First-principles data

r2SCAN+rVV10 gives a free-standing (-111) film of 6 cation layers cut from monoclinic (P21/c) HfO2 (with 2 H2O taken up on each face, doped with 1 Ti for Hf per 44 Å² cell, dopants in the second cation layer) (remark: not checked against measurements; sensitive to the arrangement of H) a change in E_vac(dopant side) − E_vac(far side) due to doping of 0.21 eV. r2SCAN on r2SCAN+rVV10 geometries predicts that a free-standing HfO2 slab (parent phase: polar orthorhombic Pca21, orientation: (111), cation layers: 6) (polar axis c, 1 OH⁻ on the positive face and 1 H⁺ on the negative face, with 2 La for Hf and 1 O vacancy per 45 Å² cell, dopants in the outermost cation layer at the positive face) (remark: not checked against measurements; sensitive to the arrangement of H) has a change in E_vac(positive polar face) − E_vac(negative polar face) due to doping of -1.37 eV. r2SCAN on r2SCAN+rVV10 geometries gives a slab model of the monoclinic HfO2 (-111) surface (P21/c, free-standing, 6 cation layers) (with 2 H2O taken up on each face, doped with 1 Al for Hf and 1 interstitial H per 44 Å² cell, dopants in the outermost cation layer) (remark: not checked against measurements; sensitive to the arrangement of H) a change in E_vac(dopant side) − E_vac(far side) due to doping of -0.17 eV. r2SCAN+rVV10 predicts that a vacuum-separated Hf0.5Zr0.5O2 (101) slab containing 6 cation planes and constructed from the tetragonal structure (space group P42/nmc) (indexed on a 3.6 × 3.6 × 5.2 Å cell, Hf and Zr in alternate planes, with 2 H2O taken up on each face, doped with 2 Y for Hf and 1 O vacancy per 45 Å² cell, dopants in the middle layers) (remark: not checked against measurements; sensitive to the arrangement of H; its sign can depend on which middle layer the dopants took) has a vacuum-level offset relative to its undoped value (high-E_vac face minus low-E_vac face, labelled prior to doping) of 0.25 eV. LDA on r2SCAN+rVV10 geometries gives a free-standing (001) film of 6 cation layers cut from polar orthorhombic (Pca21) ZrO2 (polar axis c, 1×2 cell, with 2 × (OH⁻ added on the positive face and H⁺ added on the negative face), doped with 2 La for Zr and 1 O vacancy per 53 Å² cell, dopants in the outermost cation layer at the polarization's positive face) (remark: not checked against measurements; sensitive to the arrangement of H) a change in E_vac(positive polar face) − E_vac(negative polar face) due to doping of -0.33 eV. r2SCAN+rVV10 predicts that a free-standing ZrO2 slab (parent phase: polar orthorhombic Pca21, orientation: (001), cation layers: 6) (polar axis c, 1×2 cell, with 2 × (OH⁻ added on the positive face and H⁺ added on the negative face), doped with 1 Y for Zr and 1 interstitial H per 53 Å² cell, dopants in the middle layers) (remark: not checked against measurements; sensitive to the arrangement of H; its sign can depend on which middle layer the dopants took) has a change in E_vac(positive polar face) − E_vac(negative polar face) due to doping of -0.08 eV. r2SCAN on r2SCAN+rVV10 geometries gives a free-standing (111) film of 6 cation layers cut from polar orthorhombic (Pca21) ZrO2 (polar axis c, 1×2 cell, with 2 × (OH⁻ added on the positive face and H⁺ added on the negative face), doped with 1 Si for Zr per 92 Å² cell, dopants in the outermost cation layer at the polarization's negative face) (remark: not checked against measurements; sensitive to the arrangement of H) a change in E_vac(positive polar face) − E_vac(negative polar face) due to doping of -0.29 eV.